With WC, we obtain for ordered In<sub>0.5</sub>Ga<sub>0.5</sub>P in P3m1 (remark: doubtful: it includes the strain energy of another functional's geometry) an energy of formation of -0.27 eV per atom. Calculations on a Sb-on-Te substitution (Sb<sub>Te</sub>) in BiTeCl in P6<sub>3</sub>mc (under +4.5% of biaxial strain in the (0001) plane (on the ordered crystal's own axes), 12.5% Sb) with HSE (remark: doubtful) yield a net spin moment of the cell of 1 μB.